formula, space group, case, method, remark, formation enthalpy [eV]
tetragonal intermetallic Sr2AuZn4Sn3, P-4m2, "point defect V_Sn[0] (4-fold site), 30-atom host supercell, chemical potentials taken from the elemental phases", LDA, doubtful: it includes the strain energy of another functional's geometry, 1.68
orthorhombic Pb6SnS7 (lead tin sulfide), Immm, "point defect Sn_Pb[0] (site 3 of 3), 28-atom host supercell, chemical potentials taken from the elemental phases", r2SCAN, -, 0.59
YCoAl5, P4/mmm, "neutral Y vacancy, 28-atom cell, from the pure elements", OFR2, doubtful: it includes the strain energy of another functional's geometry, 2.97
tetragonal La2Cd2PSbO2, P4mm, "point defect Cd_Sb[0], 32-atom host supercell, chemical potentials taken from the elemental phases", HSE06, doubtful: it includes the strain energy of another functional's geometry, 1.73